Formula	Symmetry	System	Functional	Remark	Result
monoclinic BiAsO<sub>3</sub>	P2/c, No. 13	(101) surface plane	r2SCAN	-	E<sub>surf</sub> 0.07 J/m2
Fe2Pd7	C2/m	(311) surface	RPBE	-	energy of oxygen adsorption with the revised Perdew–Burke–Ernzerhof (RPBE) functional 0.36 eV
monoclinic TbY<sub>2</sub>Au<sub>2</sub>As<sub>4</sub>	C2/m, No. 12	neutral Tb monovacancy	r2SCAN	4f moments left out	net moment change per monovacancy (ΔM<sub>vac</sub>) 0.00 μ_B
KBa2Sr2Ca2H5S4	Ccce	-	r2SCAN	-	heat of formation -1.48 eV per atom
rhombohedral Ni<sub>3</sub>CoO<sub>4</sub>	R-3m, No. 166	-	r²SCAN+U	-	largest local moment 2.58 μ_B; saturation magnetization 0.16 T; FM stabilisation energy against the most favourable competing order -98 meV per magnetic atom
triclinic Ni<sub>16</sub>CoSi<sub>7</sub>O<sub>32</sub>	P1, No. 1	-	r²SCAN+U	-	B<sub>0</sub> 161 GPa
triclinic Bi<sub>2</sub>GeTeO<sub>8</sub>	P-1, No. 2	-	r2SCAN	-	total (electronic + ionic) dielectric constant 22.7
hexagonal NaCaPd<sub>6</sub>	P6<sub>3</sub>/mmc, No. 194	-	r2SCAN	the magnetic order is undecided	largest local moment 0.13 μ_B; saturation magnetization 0.06 T; spin polarization ratio at the Fermi energy (absolute value) 18 %; FM stabilisation energy against the most favourable competing order 0.7 meV per magnetic atom
Na2Ba3Sr3Ca2B6N12	P-1	(110) surface	r2SCAN	may be polar	E<sub>surf</sub> 1.17 J/m2
tetragonal GaTa<sub>52</sub>Se<sub>27</sub>	I4, No. 79	-	r²SCAN+D4	-	calculated bandgap 0.00 eV
Zr28Ti8In8Pb5SnC20Bi6Te	Cm	-	r2SCAN	-	net magnetic moment μ 0.00 μB per atom
triclinic PdGa<sub>5</sub>Al<sub>3</sub>O<sub>14</sub>	P1, No. 1	-	r2SCAN	-	shear modulus of elasticity 113 GPa; modulus of elasticity in tension 290 GPa
orthorhombic KSi<sub>25</sub>P<sub>5</sub>	Imm2, No. 44	-	r²SCAN+rVV10	-	net magnetic moment μ 0.00 μB per atom
tetragonal K<sub>2</sub>Na<sub>3</sub>In<sub>4</sub>I<sub>9</sub>	I4/mmm, No. 139	-	r²SCAN+rVV10	-	shear modulus of elasticity 6 GPa; modulus of elasticity in tension 17 GPa
orthorhombic Zr<sub>3</sub>Si<sub>2</sub>AsS<sub>3</sub>	Pmmn, No. 59	(001) surface plane	r2SCAN	-	electron work function 4.67 eV
orthorhombic BaPb<sub>2</sub>Hf<sub>2</sub>S<sub>7</sub>	Cmc2<sub>1</sub>, No. 36	-	HSE06 with spin-orbit coupling	-	E<sub>g</sub>,dir − E<sub>g</sub> (HSE06+SOC) 0.02 eV; SOC-induced band gap narrowing (HSE06) 0.06 eV